Compound & Symmetry & Case & Theory & Remark & Result \\
\hline
cubic ScAl & Pm$\bar{3}$m, #221 & isolated [110] wire in vacuum, 1.01 nm in diameter,, wire stoichiometry Al$_{10}$Sc$_{10}$, 20 atoms in the 1D unit cell, temperature 300 K, axial current flow & RPBE on rescaled r2SCAN geometries & not checked against measurements; very sensitive to the Fermi level & ballistic conductance 1.81 G₀; ballistic conductance per unit cross-sectional area 0.170 ×10¹⁵ S/m²; ballistic conductance per unit area normalised by its bulk value 0.438; (σ/τ)/(σ/τ)_bulk at equal constant τ 0.153; relative contribution of the majority spin channel to the total ballistic conductance 60 % \\
hexagonal VSi$_{2}$ & P6$_{2}$22, #180 & isolated [0001] wire in vacuum, 0.61 nm in diameter,, wire stoichiometry V$_{5}$Si$_{10}$, 15 atoms in the 1D unit cell, temperature 300 K, axial current flow & PBEsol on rescaled r2SCAN geometries & not checked against measurements; partly reconstructed from the ideal cut; functionals differ widely on its moments; its moments gain little, and may vanish with more k-points & ballistic conductance at E − E$_{F}$ = -0.2 eV 1.42 G₀; ballistic conductance at E − E$_{F}$ = -0.1 eV 1.63 G₀; ballistic conductance at E − E$_{F}$ = +0.1 eV 1.73 G₀; ballistic conductance at E − E$_{F}$ = +0.2 eV 1.82 G₀ \\